First-principles data

## interstitial B at the metastable form of the coincidence interface of Si-terminated NiSi2(111) with N-terminated TiN(111), 0.88 nm² of interface per solute atom, surface cell ratio 7:12, relative rotation 10.9°, residual TiN strain -2.8% / -2.8%
r2SCAN meta-GGA results
remark: not checked against measurements; an idealized interface, with no sites tried inside the TiN; the clean interface may be only metastable; the conductor would break within itself first; the fracture surfaces are metastable
free-surface segregation energy from an interstitial site in bulk NiSi2 (negative if bound) (solute on the NiSi2 fracture surface): -3.29 eV